optB86b-vdW gives Ru3Rh in Pm-3m (remark: doubtful) an energy of mixing from Rh and Ru in the Fm-3m structure of -10.01 meV/atom.